bismuth niobate [Pnna], shear strain of +4.5% between the [100] and [010] directions | DFT-r2SCAN (remark: doubtful) | electron band mass 1.10 m0
BaHgO2 [R-3m], +2.4% uniaxial strain along [1-100] | DFT (LDA) | electron band mass 0.55 m0
YNbO4 [P-4m2] | DFT-PBE (remark: doubtful) | electron band mass 0.64 m0
silicon carbide [P-6m2], uniaxial strain ∥ [1-100]: -2% | GFN1-xTB (tight binding) (remark: doubtful: this method may have relaxed the cell to another structure than the given one) | electron band mass 0.83 m0 [lab value: unstrained SiC (α, wurtzite, P63mc): electron mass = 0.6 m_e]
Cs2Sc2SO3 [R-3m] | DFT-PBE | electron band mass 0.41 m0
B2NP [P-6m2] | DFT (LDA) | electron band mass 0.08 m0
lead hafnium titanium oxide Pb3HfTi2O9 [P4/mmm] | DFT-PBE | electron band mass 0.76 m0
bismuth scandate [P3m1] | DFT-PBEsol | electron band mass 0.33 m0
cadmium sulfide [P63mc], under biaxial strain of +1% in the (10-10) plane | DFT (LDA) | electron band mass 0.10 m0 [lab value: unstrained CdS (wurtzite, zincblende): electron mass = 0.21 m_e (300 K)]
Cu2GaAlO4 [P-3m1], +2% uniaxial strain along [0001], other dimensions held | revPBE+D3(BJ) | electron band mass 0.52 m0
Ga2AlPAs2 [I-4m2] | PBE+D4 | electron band mass 0.08 m0
Ga3P2N, sheet | DFT-r2SCAN | electron band mass 0.14 m0